First-principles data

an O vacancy near the interface of Al2SiO5 on GaN(0001), 3.7 Å into the amorphous Al2SiO5 from interface 2, the N face, (000-1), of GaN against Al2SiO5, at a site bonded to 1 Al + 1 Si | HSE06 (remark: one site in one model; includes a wider rearrangement of the stack; not converged with the cell's size; a lower structure may be missing; this method missed its lab check) | transition level above valence band of GaN (+2/0) 3.19 eV | transition level below conduction band of GaN (+2/0) 0.02 eV | transition level above valence band of amorphous Al2SiO5 (+2/0) 4.08 eV | transition level below conduction band of amorphous Al2SiO5 (+2/0) 1.63 eV
V_N–H complex near the SiO₂/polar GaN interface, 5.9 Å into the GaN from interface 2, the N face, (000-1), of GaN against SiO2 | HISS (remark: one site in one model; a metastable level in HSE06; the passivant doesn't stay bonded at the defect; an unsure charge correction; its depth differs with its charge; the same calculation in HSE06 missed its lab check) | transition level above valence band of GaN (+4/+3) 1.12 eV | transition level above valence band of GaN (+3/+2) 0.22 eV
interstitial O near the interface of HfO2 on GaN(0001), 0.3 Å into the GaN from interface 1, the Ga face, (0001), of GaN against HfO2, bonded to 1 Ga + 1 N at charge 0, bonded to 1 Ga + 2 Hf at charge -2 | HSE06 (remark: one site in one model; a metastable level; the defect moves or rebonds away from this site; its depth differs with its charge; this method missed its lab check) | transition level above valence band of GaN (0/-1) 1.87 eV | transition level below conduction band of GaN (0/-1) 1.34 eV | transition level above valence band of amorphous HfO2 (0/-1) 2.92 eV | transition level below conduction band of amorphous HfO2 (0/-1) 2.63 eV | transition level above valence band of GaN (-1/-2) 0.53 eV | transition level below conduction band of GaN (-1/-2) 2.68 eV
V_Ga + 3 H near the Al₂O₃/GaN(0001) interface, 3.4 Å into the GaN from interface 1, the Ga face, (0001), of GaN against Al2O3 | TASK (remark: one site in one model; one charge is only metastable; includes a wider rearrangement of the stack; the same calculation in HSE06 missed its lab check) | transition level above valence band of GaN (+2/0) -0.29 eV | transition level above valence band of GaN (+1/0) -0.20 eV
V_Ga near the interface of pseudomorphic Al₀.₅Ga₀.₅N on GaN(0001), 4.2 Å into the GaN from interface 2, the N face, (000-1), of GaN against Al0.5Ga0.5N, at a site bonded to 4 N | HISS (remark: one site in one model; a metastable level in HSE06; a broken-symmetry spin state; the same calculation in HSE06 missed its lab check) | transition level above valence band of GaN (+1/0) 1.25 eV
interstitial H near the Si₃N₄/GaN(11̄00) interface, 0.8 Å into the amorphous Si3N4 from interface 2, bonded to 1 N at charge +1, bonded to 1 Ga + 1 Si at charge -1 | HSE06 (remark: one site in one model; one charge is only metastable; this method missed its lab check) | transition level above valence band of GaN (+1/0) 5.13 eV | transition level below conduction band of GaN (+1/0) -1.92 eV | transition level above valence band of amorphous Si3N4 (+1/0) 4.12 eV | transition level below conduction band of amorphous Si3N4 (+1/0) 0.32 eV | transition level above valence band of GaN (+1/-1) 3.42 eV | transition level below conduction band of GaN (+1/-1) -0.21 eV
V_Ga near the interface of pseudomorphic Al₀.₂₅Ga₀.₇₅N on GaN(0001), 4.2 Å into the Al0.25Ga0.75N from interface 1, the Ga face, (0001), of GaN against Al0.25Ga0.75N | TASK (remark: one site in one model; one charge is only metastable; the defect moves or rebonds away from this site; the same calculation in HSE06 missed its lab check) | transition level above valence band of GaN (+4/+3) -0.47 eV